r²SCAN with spin-orbit coupling, by independent particles and with the shift to HSE06's gap predicts that Sr4SnTe5 [Imm2] (gap: HSE06, wavelength: 589, thickness: 500) has a spread in the absorption edge across light polarizations with SOC of 1.43 eV, a maximum theoretical photovoltaic efficiency of a 500 nm thick absorber layer including spin-orbit coupling of 31.3 % and an ion-clamped dielectric constant (independent-particle approximation, SOC included) of 7.85.

r²SCAN with spin-orbit coupling, by independent particles and with the shift to HSE06's gap gives As1 Na1 Te2 [P21, no. 4] (gap: HSE06, wavelength: 1550, thickness: 500) a spread in the absorption edge across light polarizations with SOC of 0.12 eV, an α_SOC(1550 nm) of 0.00 per μm, a maximum theoretical photovoltaic efficiency of a 500 nm thick absorber layer including spin-orbit coupling of 27.0 % and an ion-clamped dielectric constant (independent-particle approximation, SOC included) of 12.40.

r²SCAN with spin-orbit coupling, by independent particles and with the shift to HSE06's gap predicts that O5 Sb4 [Imm2, no. 44] (gap: HSE06, wavelength: 589, thickness: 500) has a spread in the absorption edge across light polarizations with SOC of 0.01 eV, an α_SOC(589 nm) of 0.00 per μm, a maximum theoretical photovoltaic efficiency of a 500 nm thick absorber layer including spin-orbit coupling of 3.3 %, an ion-clamped dielectric constant (independent-particle approximation, SOC included) of 4.68 and a constringence including spin-orbit effects of 10.1.

r²SCAN with spin-orbit coupling, by independent particles and with the shift to HSE06's gap gives Sr2Sb2O2Se3 [C2/c] (gap: HSE06, wavelength: 589, thickness: 500) a spread in the absorption edge across light polarizations with SOC of 0.78 eV, a maximum theoretical photovoltaic efficiency of a 500 nm thick absorber layer including spin-orbit coupling of 27.9 % and an ion-clamped dielectric constant (independent-particle approximation, SOC included) of 9.26.